Simulation summary

Calculations on the gas-phase protolysis In(CH3)3 + CH3SH → In(CH3S)(CH3)2 + CH4 with ωB97X-D3(BJ) yield a In-S distance (new bond in the first product) of 2.38 Å, a In-S Mayer bond order (new bond in the first product) of 1.05, a Hirshfeld charge on the In in the first product of 0.56 e, a H-C distance (new bond in the second product) of 1.10 Å and a H-C Mayer bond order (new bond in the second product) of 1.00.